Calculated properties

formula	case	theory	remark	result
amorphous GaZnO_x (Ga/Zn = 1/2)	Zn atom (bonded to 5 O at 1.95 to 2.32 Å), undefected host, quenched structure no. 6	LAK on r2SCAN geometries	such values missed their lab check; a learned potential made the glass	⁶⁷Zn C_Q -22.9 MHz
amorphous In-Ga-Zn oxide (In:Ga:Zn = 1:1:4)	Zn atom (bonded to 4 O; 2.48 Å from the defect) (the lower in coupling of 2 such) at interstitial H (charge -1; as a hydroxyl; nearest metals Zn at 2.5 Å, Zn at 2.5 Å, Zn at 2.5 Å, Zn at 2.8 Å and Ga at 3.2 Å)	HSE06 on r2SCAN geometries	such values missed their lab check; a learned potential made the glass; it may ionize in a larger cell; metals trap two of the electrons, and in HSE06 such forms are almost never as stable as charge +1	⁶⁷Zn C_Q -16.8 MHz
a-InGaZnO (In:Ga:Zn = 1:4:1)	Zn atom (bonded to 3 O; to 4 O without the defect; 2.51 Å from the defect) at interstitial H (charge -1; as a hydroxyl; nearest metals Ga at 2.4 Å, Zn at 2.5 Å, Ga at 2.8 Å, In at 2.8 Å and Zn at 3.0 Å)	LAK on r2SCAN geometries	such values missed their lab check; a learned potential made the glass; metals trap two of the electrons, and in HSE06 such forms are almost never as stable as charge +1	⁶⁷Zn C_Q 22.8 MHz
amorphous InZnO_x (In/Zn = 1/5)	Zn atom (bonded to 4 O; 3.76 Å from the defect) at an O vacancy holding one H (charge +1; as H on metal; the missing O was bonded to 4 Zn; nearest metals Zn at 1.9 Å, Zn at 1.9 Å, Zn at 2.1 Å, Zn at 2.6 Å and Zn at 3.2 Å)	HSE06 on r2SCAN geometries	such values missed their lab check; a learned potential made the glass	⁶⁷Zn C_Q 10.3 MHz
amorphous Ga-Zn oxide (Ga:Zn = 5:1)	Zn atom (bonded to 5 O; to 4 O without the defect; 2.47 Å from the defect) at interstitial H (charge -1; as a hydroxyl; nearest metals Zn at 2.5 Å, Ga at 2.5 Å, Zn at 2.6 Å, Ga at 2.8 Å and Ga at 3.0 Å)	DFT-r2SCAN	such values missed their lab check; a learned potential made the glass; metals trap two of the electrons	⁶⁷Zn C_Q 20.1 MHz; ηQ 0.62
amorphous GaZnO_x (Ga/Zn = 1/5)	Zn atom (bonded to 4 O; 3.27 Å from the defect) at interstitial H (charge -1; as H on metal; nearest metals Zn at 1.7 Å, Zn at 1.8 Å, Zn at 2.8 Å, Zn at 3.3 Å and Zn at 3.4 Å)	LAK on r2SCAN geometries	such values missed their lab check; a learned potential made the glass; usually not the lowest form at this charge	⁶⁷Zn C_Q 19.8 MHz
a-InGaZnO (In:Ga:Zn = 1:3:6)	Zn atom (bonded to 4 O at 1.94 to 2.11 Å), undefected host, quenched structure no. 8	LAK on r2SCAN geometries	such values missed their lab check; a learned potential made the glass	⁶⁷Zn C_Q -24.2 MHz
amorphous In-Zn oxide (In:Zn = 1:2)	Zn atom (bonded to 3 O; to 4 O without the defect; 2.22 Å from the defect) at interstitial H (charge -1; as a hydroxyl; nearest metals Zn at 2.2 Å, Zn at 2.4 Å, Zn at 2.5 Å, Zn at 2.5 Å and Zn at 2.6 Å)	DFT-r2SCAN	such values missed their lab check; a learned potential made the glass; it may ionize in a larger cell; metals trap two of the electrons, and in HSE06 such forms are almost never as stable as charge +1; includes a lasting rearrangement of the glass	⁶⁷Zn C_Q 46.3 MHz; ηQ 0.41